DFT results

Re adatom on free-standing 1H-MoS2 monolayer with a θ = 21.8° 5-7 tilt GB featuring Mo-Mo bonds; r2SCAN+rVV10 (remark: this method missed its lab check); energy change on moving one Re atom from the bulk to its most stable site: 1.80 eV; relative energy of the deepest site (zero: adatom on pristine sheet): -4.47 eV
single Re adatom on suspended graphene containing a H-passivated divacancy, one H on each of its 4 edge atoms; r2SCAN+rVV10 (remark: this method missed its lab check; a lower state that displaces an atom of the sheet isn't counted); energy change on moving one Re atom from the bulk to its most stable site: 5.11 eV; relative energy of the deepest site (zero: adatom on pristine sheet): -2.69 eV